- amorphous mixed oxide of indium, gallium and zinc in the atomic proportions 1:2:1, O atom (neighbours Ga at 1.78 Å (which has 4 O), Ga at 1.80 Å (4 O); 3.77 Å from the defect) at an O vacancy (charge 0; the missing O was bonded to 1 In and 2 Ga; nearest metals Ga at 1.4 Å, Ga at 1.5 Å, In at 3.3 Å, In at 3.4 Å and Ga at 3.5 Å): HSE06 ΔSCF on r2SCAN geometries (remark: not checked against measurements; a learned potential made the glass; includes a lasting rearrangement of the glass) O 1s core-level binding energy shift relative to the O average in the defect-free film -0.55 eV
- amorphous Ga-Zn oxide (Ga:Zn = 1:2), O atom (of a hydroxyl; neighbours Zn at 1.94 Å (which has 4 O), Zn at 2.04 Å (4 O), Zn at 2.14 Å (4 O); H at 0.971 Å; 0.97 Å from the defect) at an O vacancy holding two H (charge +2; as one H on metal and a hydroxyl; the missing O was bonded to 1 Ga and 3 Zn; nearest metals Ga at 1.7 Å, Zn at 2.1 Å, Zn at 2.3 Å, Zn at 2.9 Å and Ga at 3.4 Å): LAK ΔSCF on r2SCAN geometries (remark: a learned potential made the glass; without the cell's charged background, about 0.2 eV higher per unit of positive charge) O 1s core-level binding energy shift relative to the O average in the defect-free film 2.24 eV
- amorphous HfO₂ film on amorphous In₃GaZn₂O₈, O atom (bonded to 1 H at 0.98 Å, 1 Ga at 2.11 Å, 1 In at 2.24 Å and 1 Hf at 2.33 Å; bonded to the added H; 1.9 Å into the amorphous In3GaZn2O8 from the interface) at N on O's site with added H (charge +5; spin moment 1 μB; 1.8 Å into the amorphous In3GaZn2O8 from the interface) in a stack: PBEsol ΔSCF on HSE06 geometries (remark: atoms' shifts narrowly missed their lab check; one small model of the interface; the mean of any spin-split line; includes a wider rearrangement of the stack; atoms move off their sites) ΔE_B(O 1s) referenced to the average line position inside the a-In₃GaZn₂O₈ layer without the defect 2.03 eV
- HfO₂/SiO₂ gate stack on Si₀.₇₅Ge₀.₂₅(001) biaxially strained to Si, O atom (bonded to 2 Si at 1.61 to 1.65 Å with an angle of 143°; 4.2 Å from the defect's centre; 0.6 Å into the amorphous SiO2 from the Si0.75Ge0.25/SiO2 interface at the channel's upper face) at a Si vacancy with added H (charge -1; 2.6 Å into the Si0.75Ge0.25 from the Si0.75Ge0.25/SiO2 interface at the channel's upper face) in a stack: PBEsol ΔSCF on HSE06 geometries (remark: atoms' shifts narrowly missed their lab check; one small model of the interface; the alloy is an ordered stand-in) O 1s core-level shift (CLS) referenced to the mean binding energy within the a-SiO₂ on the channel's upper side in the absence of the defect -0.82 eV, initial-state part of the O 1s shift relative to the mean line inside the amorphous SiO₂ on the channel's upper face without the defect -0.26 eV, final-state (core-hole screening) term of the O 1s binding-energy shift relative to the average line in the amorphous SiO₂ on the channel's top face without the defect -0.56 eV
- Ge(111)–GeO₂ interface, O atom (bonded to 2 Ge at 1.72 to 1.79 Å with an angle of 138°; 3.4 Å from the defect's centre; 0.5 Å into the amorphous GeO2 from the interface) at a Ge dangling bond (backed by three Ge) (charge -1; 0.5 Å into the Ge from the interface) in a stack: r2SCAN ΔSCF on HSE06 geometries (remark: atoms' shifts narrowly missed their lab check; one small model of the interface) ΔE_B(O 1s) referenced to the average line position inside the a-GeO₂ layer without the defect -1.23 eV
- amorphous Ga-Zn-O with Ga:Zn = 1:5, O atom (neighbours Ga at 1.84 Å (which has 4 O), Zn at 1.88 Å (4 O), Zn at 1.91 Å (4 O)), quenched structure 4, no defects: HSE06 ΔSCF on r2SCAN geometries (remark: not checked against measurements; a learned potential made the glass) O 1s core-level binding energy shift relative to the O average in the defect-free film 0.05 eV
- a-Ga₂O₃, O atom (of a hydroxyl; neighbours Ga at 1.86 Å (which has 4 O), Ga at 1.95 Å (5 O); H at 1.009 Å; 1.01 Å from the defect) at interstitial H (charge +1; as a hydroxyl; nearest metals Ga at 2.4 Å, Ga at 2.4 Å, Ga at 2.6 Å, Ga at 2.7 Å and Ga at 3.4 Å): r2SCAN ΔSCF (remark: a learned potential made the glass; without the cell's charged background, about 0.2 eV higher per unit of positive charge) O 1s core-level binding energy shift relative to the O average in the defect-free film 1.43 eV
- amorphous Al₂O₃ capacitor with Mo(110) electrodes and 6.2 excess O atoms per nm², O atom (bonded to 1 Al at 1.76 Å and 2 Mo at 2.06 to 2.10 Å; 3.6 Å from the defect's centre; 1.9 Å into the amorphous Al2O3 from the electrode's outer plane) at interstitial C (in the electrode's outer plane) in a stack: r2SCAN ΔSCF (remark: atoms' shifts narrowly missed their lab check; one small model of the interface; the stack has a lower, rebuilt form; includes a wider rearrangement of the stack; the shift's zero is unsure by a few tenths of an eV) O 1s core-level shift relative to the mean binding energy 3 to 5.5 Å from the metal in defect-free amorphous Al₂O₃ -1.73 eV